SiSbTe2S (space group P1)
functional: rev-vdW-DF2
calculated band gap: 0.53 eV

CaPtGe (space group P6̄2m, #189)
functional: PET-OMat-S (machine-learned potential)
lowest ω_opt(Γ) (< 0 if imaginary): 61.98 cm⁻¹